First-principles data

Compound & System & Theory & Remark & Log10 of the defect's diffusivity in cm²/s (charge +1, at 100 °C) & Log10 of the defect's diffusivity in cm²/s (charge +1, at 200 °C) & Log10 of the defect's diffusivity in cm²/s (charge +1, at 300 °C) & Log10 of the defect's diffusivity in cm²/s (charge +1, at 400 °C) \\
\hline
interstitial hydrogen in amorphous indium gallium zinc oxide (In:Ga:Zn = 5:1:6) & 162-atom sample no. 3 & DD-PBE0 + transition-state theory with r2SCAN prefactors & a learned potential made the glass; the activation energy is too high, to judge by measurements & -18.2 & -14.5 & -12.2 & -10.6 \\